First-principles data

| crystal | case | theory | reacting C-H distance at the transition state [Å] | reacting H-Ru distance at the transition state [Å] | reacting C-Ru distance at the transition state [Å] |
|---|---|---|---|---|---|
| bare Ru(0001) | reaction HfCp(NMe2)3 → C11H22HfN3* + H* (by C-H scission; HfCp(NMe2)3 = (cyclopentadienyl)tris(dimethylamido)hafnium) at a full inhibitor layer of N,N-dimethylaniline (bound by PhNMe2 → C8H10N* + ½ H2; 1.9 per nm²), less one molecule per cell,, 1.57 nm² cell | r2SCAN+rVV10 | 1.47 | 1.69 | 2.08 |